Simulation summary

[r²SCAN] intermetallic Mn15Ni16Ru (space group No. 225): modulus of rigidity (G) = 57 GPa, Young's modulus = 152 GPa